DFT results

1. Li2MgPb in Fm-3m, fixed Li2CdPb cell: MACE-MPA-0 (machine-learned potential) shear modulus (Hill average) 12.17 GPa, Young's modulus (Hill average) 30.95 GPa, elastic constant C11 25.36 GPa, elastic constant C12 21.17 GPa, elastic constant C44 31.26 GPa, Poisson's ratio (Hill average) 0.271